Calculated properties

With harmonic transition-state theory on r²SCAN+rVV10//rev-vdW-DF2, we obtain for the reaction MoO2I2* + H* → MoO2I* + HI* on Mo(110) (remark: the same calculation in rev-vdW-DF2 missed its lab check on barriers; no saddle, and the path may rise further) a log10 of the forward rate constant in s⁻¹ at 200 °C, per site at unit coverages of -11.7, a log10 of the forward rate constant in s⁻¹ at 300 °C, per site at unit coverages of -7.3 and a log10 of the forward rate constant in s⁻¹ at 400 °C, per site at unit coverages of -4.2.
Calculations on the reaction cyclo[CH(O)CH2CH2CHCHCH]* → cyclo[CCH(O)CH2CH2CHCH]* + H* on Ru(10-11) with harmonic transition-state theory on r²SCAN+rVV10//rev-vdW-DF2 (remark: the same calculation in rev-vdW-DF2 missed its lab check on barriers) yield a log10 of the forward rate constant in s⁻¹ at 200 °C of 11.6, a log10 of the forward rate constant in s⁻¹ at 300 °C of 11.9, a log10 of the forward rate constant in s⁻¹ at 400 °C of 12.1 and a log10 of the site-normalized backward rate constant in s⁻¹ at unit coverages, 300 °C of 7.4.